CeIrAlH2 (P6_3/mmc), neutral Ce-on-Al antisite defect, 30-atom supercell, referenced to the pure elements
functional: MACE-MPA-0 (machine-learned potential)
formation energy: 1.9 eV

SrNiCu2Ga4 (R-3m), (10-10) slab, 5.9 Å slab
functional: HSE03
remark: doubtful: it includes the strain energy of another functional's geometry
surface energy: 1.1 J/m2

Zr4IrPt (P4/mcc), (101) slab, 4.2 Å slab
functional: SG4
density of states within about 0.2 eV of the Fermi level: 1.262 states/eV per atom

BaAu3Si (C2/m), neutral Ba-on-Au antisite defect (8-fold site), supercell of 30 atoms
functional: r2SCAN meta-GGA
density of states within about 0.4 eV of the Fermi level: 0.395 states/eV per atom